Crystal  Space group  System  Functional  Result
FeBi2  I4/mcm  collinear uudd ordering  GGA-PBEsol  density of states within about 0.4 eV of the Fermi level 1.056 states/eV per atom; largest spin moment on one atom 2.332 μB
Nb5B6  Cmmm  +1.5% strain along [010], no Poisson relaxation  mBEEF  density of states within about 0.4 eV of the Fermi level 0.290 states/eV per atom
V2Pd  Cmmm  -  r²SCAN+rVV10  density of states within about 0.4 eV of the Fermi level 1.179 states/eV per atom
SnHg2Zn3Se6  C2  -  TM  density of states within about 0.4 eV of the Fermi level 0.152 states/eV per atom